Computed values

With rev-vdW-DF2, we obtain for a bilayer of α-In2Se3-type In2S3 (fourfold side down) on α-In2Se3-type In2S3 (fourfold side up) in AcBbA AbBcA stacking (under a vertical pressure of 2 GPa, sites lettered from the bottom, anions in capitals) (remark: not checked against measurements; a layer's own planes slip at some shifts, so it may keep its form only by symmetry) an energy (enthalpy) relative to AcBbA BcCaB stacking of 209.06 meV per unit cell and a perpendicular distance between facing atomic planes of neighbouring layers of 3.400 Å.